According to rev-vdW-DF2, the surface reaction TiF4_ads → TiF3_ads + F_ads on Ti5Si3(0001), Si/Ti termination (remark: the saddle has no imaginary mode on a rigid slab; the program warned about an electronic state) has a Ti-F distance in the transition state (breaking bond) of 2.48 Å, a net Bader charge on the adsorbate in the transition state of -1.05 e and a zero-point correction to the forward barrier of 0.00 eV.
At the r2SCAN level, an In atom (bonded to 6 O; 2.74 Å from the defect) at an O vacancy holding two H (charge +2; as one H on metal and a hydroxyl; the missing O was bonded to 3 In and 1 Ga; nearest metals In at 2.1 Å, In at 2.2 Å, Ga at 2.4 Å, In at 2.4 Å and Ga at 3.7 Å) in amorphous mixed oxide of indium, gallium and zinc in the atomic proportions 3:2:1 (remark: not checked against measurements; a learned potential made the glass; without the cell's charged background, about 0.2 eV higher per unit of positive charge; with the core hole its sign may differ) shows an initial-state In 1s binding-energy shift (relative to its element's mean in the defect-free film) of 0.01 eV and an initial-state In 1s binding-energy shift (relative to the same atom without the defect) of 0.21 eV.